- AuRhO2 [P63/mmc]: r²SCAN-L conduction-band effective mass 0.54 mₑ
- trigonal ScKTe<sub>2</sub> [P-3m1, #164]: DFT-r2SCAN volumetric mass density 4.275 g/cm³, mean NN distance 3.106 angstrom, cell parameter a 4.290 angstrom, length of lattice vector c 8.270 angstrom, ⟨d<sub>NN</sub>⟩ (K site, 6-fold coordination) 3.519 angstrom
- monoclinic HfTaW<sub>4</sub>C<sub>4</sub> [P2/m, #10]: DFT-HSE06 cell volume per atom 12.0 Å³ per atom
- orthorhombic ordered ZnSe<sub>0.25</sub>Te<sub>0.75</sub> [Cmmm, #65]: WC density of states within about 0.2 eV of the Fermi energy 0.418 states/eV per atom